First-principles data

According to TASK, a Ge dangling bond (backed by two Si and one Ge) with N in place of the Ge near the interface of SiO2 on relaxed Si0.5Ge0.5(001) (0.5 Å into the Si0.5Ge0.5 from interface 2) (remark: one site in one model; shallow levels aren't counted) has a stable charge with the Fermi level at the VBM of Si0.5Ge0.5 of 0.00 e and a stable charge with the Fermi level at the CBM of Si0.5Ge0.5 of -2 e.